ωB97X-D3(BJ) run on gas-phase reaction MoCp2 + Si(OH)(OSiH3)3 → MoH(OSi(OSiH3)3)Cp2, second reactant: a molecular model of a lone silanol; surface modeled: silica finished: Hirshfeld charge on the Mo in the product = 0.51 e